trigonal aluminum indium nitride Al5InN6 in #157, -1.5% (0001) biaxial strain | PET-OMAD-S (machine-learned potential) | V/N 11.0 A^3/atom
tetragonal In3SbP2 in #119 | r²SCAN | V/N 28.7 A^3/atom
monoclinic ordered AlP0.25As0.5Sb0.25 in #6, -1.5% (010) biaxial strain | PBEsol | V/N 23.2 A^3/atom
InGaN2 in Cm, +2.4% biaxial strain in the (010) plane | PBEsol | V/N 13.7 A^3/atom